Simulation summary

r2SCAN predicts that the Σ65 (11 3 0)[001] symmetric tilt grain boundary in bcc W has a shortest W–W interatomic distance of 2.53 Å.